First-principles data

Hf2N2S (space group P-3m1) by DFT-PBEsol -> lattice parameter a 3.553 angstrom, unit-cell parameter c 6.344 angstrom, ρ_calc 9.983 g/cm^3, mean nearest-neighbour distance 2.235 angstrom, distance from sulfur to the closest atom in its first coordination shell 2.780 angstrom, longest S–neighbour distance in the first coordination sphere 3.094 angstrom
B2 RhAl (space group Pm-3m), -0.5% uniaxial strain along [111] by DFT-PBEsol -> electron-phonon resistivity at 300 K 4.3 μΩ cm
ordered AlP0.5As0.5 (space group P-4m2), +2% biaxial strain in the (001) plane by HSE06@PBE -> computed direct band gap 1.942 eV
stannite Cu2ZnGeS4 (space group I-42m) by optB88-vdW -> atomic volume 19.4 Å^3/atom
Ga1 Ge1 H1 Sr1 (space group P3m1), +3% biaxial strain in the (0001) plane, other dimensions held by WC -> computed bandgap energy 0.00 eV
ordered Sc0.5Al0.5N (space group R-3m), -1.6% biaxial strain in the (0001) plane by PBEsol on HSE06 bands+SOC -> electron mobility averaged over all directions at 300 K 525.8 cm² V⁻¹ s⁻¹, electron mobility at 300 K averaged over directions in the strained plane 506.5 cm² V⁻¹ s⁻¹, μn (300 K, normal to strain plane) 564.4 cm² V⁻¹ s⁻¹, hole mobility at 300 K averaged over x, y and z 311.6 cm² V⁻¹ s⁻¹, mean mobility of holes parallel to the strained plane at 300 K 164.7 cm² V⁻¹ s⁻¹, μp normal to the strained plane at 300 K 605.3 cm² V⁻¹ s⁻¹
Be (space group P63/mmc), at 5 GPa by DFT-PBEsol -> relative change in volume ΔV/V0 -3.716 %
AlB2-type ZrB2 (space group P6/mmm), -0.8% uniaxial strain along [11-20] by DFT-PBE -> density of states within about 0.2 eV of the Fermi energy 0.096 states/eV per atom, E(ε) − E(0) 1.165 meV per atom, uniaxial stress σ (positive in tension) -4.364 GPa